[RPBE on r2SCAN geometries] interstitial Ag in amorphous Ti37Al27C36, atom relaxed after insertion at the largest voids, unweighted mean over sites (remark: the same calculation in r2SCAN missed its lab check; a learned potential made the glass; the glass settled further at some sites; single hops understate the barrier to diffusion): energy barrier of the most facile single hop = 0.77 eV, E_sol at the saddle point of the easiest hop, referenced to bulk Ag = 1.58 eV
[r2SCAN meta-GGA] interstitial Cu in amorphous Ni50Zr50, atom relaxed after insertion at the largest voids, unweighted mean over sites (remark: this method missed its lab check; a learned potential made the glass; single hops understate the barrier to diffusion): energy barrier of the most facile single hop = 0.72 eV